DFT results

According to HSE06, CoTaNbO₆ (cobalt tantalum niobium oxide) (P4₂nm) has a largest sphere-integrated Co moment magnitude of 2.64 μB. According to HSE06, Li₄AlCr₃O₈ (lithium aluminum chromium oxide) (P2/m) has a largest sphere-integrated Cr moment magnitude of 2.44 μB.